Calculations on NbRhCu₄ in F4̄3m, no. 216 (at 6 GPa) with DFT-PBEsol yield a lowest zone-centre optic mode frequency (negative when imaginary) of 103.3 cm^-1.
Calculations on PdCuPO in P4/nmm with MS-PBEl yield an electronic density of states near the Fermi level (within about 0.2 eV) of 0.623 states/eV per atom.
With vdW-DF2, we obtain for NbW3 in Immm a volume per atom of 17.5 Å³ per atom.
With EAM (force field), we obtain for Ti₃Mo₃PtAl in R3, no. 146 (remark: without LO-TO splitting) a maximum zone-center phonon frequency (no LO-TO splitting) of 376 cm^-1.
Calculations on La₂SSe₂ in Immm, no. 71 with PET-OMAD-S (machine-learned potential) (remark: without LO-TO splitting) yield a maximum zone-center phonon frequency (no LO-TO splitting) of 239 cm^-1.
Calculations on In7P5Sb2 in R3m with PET-OMat-S (machine-learned potential) yield a lowest zone-centre optic mode frequency (negative when imaginary) of 20.03 cm^-1, a κl,avg (300 K) of 6.971 W/(m K), an in-plane (⊥ c) lattice thermal conductivity at 300 K of 7.780 W/(m K), a κL along the c axis at 300 K of 5.352 W/(m K) and a κl,avg (300 K, no isotope scattering) of 6.989 W/(m K).
With MACE-MPA-0 (machine-learned potential), we obtain for In₃Ga₂P₂Sb₃ in C2, no. 5 a formation energy from the elements of -0.19 eV atom⁻¹.
Calculations on CsVOBrCl₃ in P1, no. 1 with DFT-PBEsol yield a S-wave velocity of the polycrystalline material of 1.091 km s⁻¹ and a Debye temperature derived from elastic moduli of 119.3 K.
With DFT-PBEsol, we obtain for BeZn₄S₄Te in R3m, no. 160 (-2.4% uniaxial strain along [11-20]) an energy relative to the unstrained structure of 3.373 meV atom⁻¹ and a uniaxial stress (+ tensile, − compressive) of -2.283 GPa.
With DFT-PBEsol, we obtain for PbSnSe2 in P4/mmm (+0.8% biaxial strain in the (001) plane) a computed band gap of 0.00 eV.
With DFT-r2SCAN, we obtain for SrAu₂Al in R3̄m, no. 166 (on the lattice of SrPt2Al) (remark: doubtful) a free-carrier plasma energy in the c direction of 2.659 eV and a c-axis resistivity–mean free path product of 47.43 10⁻¹⁶ Ω m².
Calculations on delafossite YCuO₂ in R3̄m, no. 166 with DFT-PBEsol yield a computed direct gap Eg,dir of 2.678 eV.
With LDA (VWN), we obtain for LaZn₂Ga₃ in P6/mmm, no. 191 an electronic density of states near the Fermi level (within about 0.2 eV) of 0.420 states/eV per atom.
Calculations on Ba₅MgS₆ in C2/m, no. 12 with r²SCAN+D3(BJ)-ATM yield a lowest zone-centre optic mode frequency (negative when imaginary) of -44.51 cm^-1, a direction-averaged optical dielectric constant of 4.611 and a direction-averaged n(0) of 2.147.
Calculations on Mg₂Rh₄GaSi in P4/mmm, no. 123 with DFT-r2SCAN yield a 300 K lattice-scattering resistivity in the basal plane of 3.857 μΩ cm, a phonon-limited electrical resistivity ρc at 300 K of 4.028 μΩ cm, a λep of 0.069 and an electron mean free path (EMFP) at 300 K of 53.71 nm.
Calculations on RbLi₇O₄ in P4̄3m, no. 215 with MACE-MPA-0 (machine-learned potential) (remark: doubtful: the cell and its end members may not have kept one structure) yield a Li₂O–Rb₂O mixing energy (Fm3̄m endmembers as reference) of 276.7 meV atom⁻¹.
With DFT (LDA), we obtain for Ga3PAs2 in P63mc a volume per atom of 21.2 Å³ per atom.
Calculations on RuW3CN3 in Amm2 with MACE-MPA-0 (machine-learned potential) yield a volume per atom of 9.9 Å³ per atom.
With BEEF-vdW, we obtain for FeTaCSe2 in P3m1 a c33 of 17.84 GPa, a c44 of 4.61 GPa and a VRH Poisson's ratio of 0.217.
Calculations on HfTaNbC₃ in P3̄m1, no. 164 with DFT-r2SCAN yield a formation energy from the elements of -0.88 eV atom⁻¹.
Calculations on Ba₂Cd₃Ag in R3̄m, no. 166 with SevenNet-l3i5 (machine-learned potential) yield a B0 of 26 GPa.
Calculations on In₇As₂Sb₅ in R3m, no. 160 with DFT-r2SCAN yield a c44 of 20.69 GPa, a VRH Poisson's ratio of 0.288, an empirically estimated Vickers hardness of 3.461 GPa, a polycrystalline P-wave velocity of 3.720 km s⁻¹, a S-wave velocity of the polycrystalline material of 2.029 km s⁻¹ and a Debye temperature derived from elastic moduli of 209.4 K.
Calculations on Ag2HgGeTe4 in I-42m (+1% biaxial strain in the (100) plane) with DFT-r2SCAN yield a lowest zone-centre optic mode frequency (negative when imaginary) of 22.04 cm^-1.
Calculations on CdZn₄Se₄Te in Imm2, no. 44 with PET-MAD-S 1.6 (machine-learned potential) yield a volume per atom of 25.0 Å³ per atom.